First-principles data

Calculations on CsMgZn3Bi3 in Pmm2 with r2SCAN meta-GGA yield a lowest zone-center optical phonon frequency (negative if imaginary) of -29.34 cm^-1.